A (110) slab of CdMgGe₂As₄ (I-4) (against: TiO2) was studied in r2SCAN+rVV10, where its semilocal ionization energy equals 5.17 eV and its semi-local DFT electron affinity (EA) equals 4.39 eV.
A (001) slab of V₅CrF₂₄ (P-1) was studied in r2SCAN+rVV10, where its semilocal ionization energy equals 8.48 eV and its semi-local DFT electron affinity (EA) equals 8.00 eV.
Within r2SCAN+rVV10, a (0001) slab of ZnThAsN (R-3m) (atoms: as cut) is found to have a semilocal ionization energy of 3.88 eV and a semi-local DFT electron affinity (EA) of 2.93 eV.
The (0001) surface of K3DySc2O6 (P63/mcm) was studied in r²SCAN (remark: 4f levels left out), where its semilocal ionization energy equals 1.03 eV and its semi-local DFT electron affinity (EA) equals -3.34 eV.